First-principles data

Compound & Space group & Theory & Remark & Energy of mixing from Zn2As2O7 and Cd2As2O7 in the C2/c structure [meV/atom] \\
\hline
As2 Cd1 O7 Zn1 & Cc & r2SCAN+rVV10 & doubtful: the cell and its end members may not have kept one structure & 7.752 \\
ZnCd3As4O14 & C2 & DFT (r2SCAN) & doubtful: the cell and its end members may not have kept one structure & 1.832 \\